First-principles data

DFT-r2SCAN gives Ga₂Zn₂Ag₂Mg (space group No. 12) an Ag-4d N(EF) per eV per Ag atom of 0.051, a Zn-3d N(EF) per eV per Zn atom of 0.005, a Ga-4s N(EF) per eV per Ga atom of 0.091 and a Ga-4p N(EF) per eV per Ga atom of 0.39.

r2SCAN+rVV10 predicts that PdSnTe4 (space group P2/m) has a Pd-4d N(EF) per eV per Pd atom of 0.32, a Sn-5s N(EF) per eV per Sn atom of 0.13, a Sn-5p N(EF) per eV per Sn atom of 0.13, a Te-5s N(EF) per eV per Te atom of 0.027 and a Te-5p N(EF) per eV per Te atom of 0.44.

DFT-r2SCAN gives L12 CuPd₃ a Pd-4d N(EF) per eV per Pd atom of 1.26 and a Cu-3d N(EF) per eV per Cu atom of 0.14.

DFT-r2SCAN gives W₄Fe₃N₈ (space group No. 12) a Fe-3d N(EF) per eV per Fe atom of 0.76, a W-5d N(EF) per eV per W atom of 0.18 and a N-2p N(EF) per eV per N atom of 0.11.

DFT-r2SCAN predicts that Y3PbC (space group Pm-3m) has an Y-4d N(EF) per eV per Y atom of 0.68, a Pb-6s N(EF) per eV per Pb atom of 0.013, a Pb-6p N(EF) per eV per Pb atom of 0.037 and a C-2p N(EF) per eV per C atom of 0.060.

DFT-r2SCAN gives Sc₈O₃N₅ (space group No. 166) a Sc-3d N(EF) per eV per Sc atom of 0.41, an O-2p N(EF) per eV per O atom of 0.049 and a N-2p N(EF) per eV per N atom of 0.047.

DFT-r2SCAN gives alpha-pentatantalum trisilicide a Ta-5d N(EF) per eV per Ta atom of 0.46 and a Si-3p N(EF) per eV per Si atom of 0.070.

DFT-r2SCAN gives Zn₃TiZr₄ (space group No. 123) a Zr-4d N(EF) per eV per Zr atom of 0.75, a Ti-3d N(EF) per eV per Ti atom of 0.85 and a Zn-3d N(EF) per eV per Zn atom of 0.011.

DFT-r2SCAN gives Au₂Ti₆ON (space group No. 225) a Ti-3d N(EF) per eV per Ti atom of 0.63, an Au-5d N(EF) per eV per Au atom of 0.092, an O-2p N(EF) per eV per O atom of 0.030 and a N-2p N(EF) per eV per N atom of 0.033.

DFT-r2SCAN predicts that Ni₂ScY (space group No. 123) has an Y-4d N(EF) per eV per Y atom of 0.59, a Sc-3d N(EF) per eV per Sc atom of 0.59 and a Ni-3d N(EF) per eV per Ni atom of 0.44.

DFT-r2SCAN predicts that Sc4Pt2Au (space group R-3m) has a Sc-3d N(EF) per eV per Sc atom of 0.72, a Pt-5d N(EF) per eV per Pt atom of 0.19 and an Au-5d N(EF) per eV per Au atom of 0.20.

DFT-r2SCAN predicts that Sn₂Au₂Ca₃ (space group No. 12) has a Ca-3d N(EF) per eV per Ca atom of 0.24, an Au-5d N(EF) per eV per Au atom of 0.042, a Sn-5s N(EF) per eV per Sn atom of 0.016 and a Sn-5p N(EF) per eV per Sn atom of 0.42.

DFT-r2SCAN predicts that TiPt5Zn2 (space group I4/mmm) has a Ti-3d N(EF) per eV per Ti atom of 0.66, a Pt-5d N(EF) per eV per Pt atom of 0.45 and a Zn-3d N(EF) per eV per Zn atom of 0.014.

DFT-r2SCAN gives InLa₂F₂ (space group No. 139) a La-5d N(EF) per eV per La atom of 0.68, a La-4f N(EF) per eV per La atom of 0.11, an In-5s N(EF) per eV per In atom of 0.012, an In-5p N(EF) per eV per In atom of 0.28 and a F-2p N(EF) per eV per F atom of 0.019.

DFT-r2SCAN predicts that Zn₄Ti₃Sc (space group No. 123) has a Sc-3d N(EF) per eV per Sc atom of 0.43, a Ti-3d N(EF) per eV per Ti atom of 0.55 and a Zn-3d N(EF) per eV per Zn atom of 0.008.

DFT-r2SCAN predicts that Fe₂YbGe₂ (space group No. 139) has an Yb-5d N(EF) per eV per Yb atom of 0.38, an Yb-4f N(EF) per eV per Yb atom of 1.71, a Fe-3d N(EF) per eV per Fe atom of 0.92, a Ge-4s N(EF) per eV per Ge atom of 0.019 and a Ge-4p N(EF) per eV per Ge atom of 0.30.

DFT-r2SCAN gives Nb₅H₄ (space group No. 87) a Nb-4d N(EF) per eV per Nb atom of 0.32 and a H-1s N(EF) per eV per H atom of 0.011.

DFT-r2SCAN gives Sn₄Pd₂Y₃ (space group No. 12) an Y-4d N(EF) per eV per Y atom of 0.87, a Pd-4d N(EF) per eV per Pd atom of 0.32, a Sn-5s N(EF) per eV per Sn atom of 0.036 and a Sn-5p N(EF) per eV per Sn atom of 0.37.

r2SCAN+U predicts that K4NaNp3O8 (space group R-3m) has a Np-6d N(EF) per eV per Np atom of 0.036, a Np-5f N(EF) per eV per Np atom of 0.61 and an O-2p N(EF) per eV per O atom of 0.015.

DFT-r2SCAN predicts that Al₇Mg (space group No. 225) has an Al-3p N(EF) per eV per Al atom of 0.22.

DFT-r2SCAN gives AlPt₂Y₂ (space group No. 15) an Y-4d N(EF) per eV per Y atom of 0.89, a Pt-5d N(EF) per eV per Pt atom of 0.18 and an Al-3p N(EF) per eV per Al atom of 0.62.

DFT-r2SCAN predicts that Zn₂Mg₇Ca₃ (space group No. 166) has a Ca-3d N(EF) per eV per Ca atom of 0.88 and a Zn-3d N(EF) per eV per Zn atom of 0.005.

r2SCAN+rVV10 predicts that BiAg₂AsTe₄ (space group No. 10) has an Ag-4d N(EF) per eV per Ag atom of 0.056, a Bi-6s N(EF) per eV per Bi atom of 0.061, a Bi-6p N(EF) per eV per Bi atom of 0.045, an As-4s N(EF) per eV per As atom of 0.026, an As-4p N(EF) per eV per As atom of 0.16 and a Te-5s N(EF) per eV per Te atom of 0.007.

DFT-r2SCAN predicts that BaCa2Bi2O7 (space group I4/mmm) has a Ba-5d N(EF) per eV per Ba atom of 0.003, a Ca-3d N(EF) per eV per Ca atom of 0.014, a Bi-6s N(EF) per eV per Bi atom of 0.23, a Bi-6p N(EF) per eV per Bi atom of 0.051 and an O-2p N(EF) per eV per O atom of 0.16.

DFT-r2SCAN gives SnRu₃Ti₂ (space group No. 123) a Ti-3d N(EF) per eV per Ti atom of 0.37, a Ru-4d N(EF) per eV per Ru atom of 0.15, a Sn-5s N(EF) per eV per Sn atom of 0.008 and a Sn-5p N(EF) per eV per Sn atom of 0.017.

r2SCAN+rVV10 predicts that Sn₂CaSrAs₂ (space group No. 99) has a Sr-4d N(EF) per eV per Sr atom of 0.11, a Ca-3d N(EF) per eV per Ca atom of 0.088, a Sn-5s N(EF) per eV per Sn atom of 0.044, a Sn-5p N(EF) per eV per Sn atom of 0.33, an As-4s N(EF) per eV per As atom of 0.002 and an As-4p N(EF) per eV per As atom of 0.29.

r2SCAN+rVV10 predicts that BiCa (space group No. 123) has a Ca-3d N(EF) per eV per Ca atom of 0.16, a Bi-6s N(EF) per eV per Bi atom of 0.018 and a Bi-6p N(EF) per eV per Bi atom of 0.44.

DFT-r2SCAN predicts that Ca2InAl (space group Fm-3m) has a Ca-3d N(EF) per eV per Ca atom of 0.33, an In-5s N(EF) per eV per In atom of 0.053, an In-5p N(EF) per eV per In atom of 0.39 and an Al-3p N(EF) per eV per Al atom of 0.54.

DFT-r2SCAN predicts that Sn₂Mg₂Ca (space group No. 139) has a Ca-3d N(EF) per eV per Ca atom of 0.28, a Sn-5s N(EF) per eV per Sn atom of 0.053 and a Sn-5p N(EF) per eV per Sn atom of 0.36.

r2SCAN+rVV10 predicts that NiO₁₂S₂ (space group No. 2) has a Ni-3d N(EF) per eV per Ni atom of 1.19, a S-3p N(EF) per eV per S atom of 0.014 and an O-2p N(EF) per eV per O atom of 0.49.

DFT-r2SCAN predicts that Nb₄C₂PS (space group No. 187) has a Nb-4d N(EF) per eV per Nb atom of 0.60, a C-2p N(EF) per eV per C atom of 0.076, a P-3p N(EF) per eV per P atom of 0.13 and a S-3p N(EF) per eV per S atom of 0.15.

DFT-r2SCAN gives ZnGa2Al9 (space group P4/mmm) a Zn-3d N(EF) per eV per Zn atom of 0.018, a Ga-4s N(EF) per eV per Ga atom of 0.10, a Ga-4p N(EF) per eV per Ga atom of 0.23 and an Al-3p N(EF) per eV per Al atom of 0.23.